First-principles data

Cs$_{4}$CoTiO$_{6}$ in Amm2, No. 38 by r2SCAN+U → crystal density 4.42 g/cm3, decomposition energy ΔE$_{d}$ (compound minus competing phases) 32 meV per atom
LiBaN in P4/nmm, No. 129 by r2SCAN+rVV10 → modulus of rigidity (G) 14 GPa, tensile modulus 38 GPa